{"formula": "BaGa2Po4", "sg": "I422", "xc": "PET-MAD-S 1.6 (machine-learned potential)", "bulk modulus [GPa]": 23}